DFT results

formula & symmetry & system & theory & energy of hydrolysis to HI [eV per H₂O] \\
\hline
GaI2Br & P21/c & anion: I & r²SCAN+D4 & 0.08 \\